Calculated properties

Calculations on a Zn atom (bonded to 5 O; 2.59 Å from the defect) at interstitial H (charge -1; as a hydroxyl; nearest metals Zn at 2.3 Å, Zn at 2.6 Å, Zn at 2.6 Å, In at 2.7 Å and Zn at 2.9 Å) in amorphous InGaZnO4 (cooled at 3 K/ps) with LAK on r2SCAN geometries (remark: such values missed their lab check; a learned potential made the glass; metals trap two of the electrons, and in HSE06 such forms are almost never as stable as charge +1; includes a lasting rearrangement of the glass) yield a C_Q (e²qQ/h) of ⁶⁷Zn of 7.3 MHz.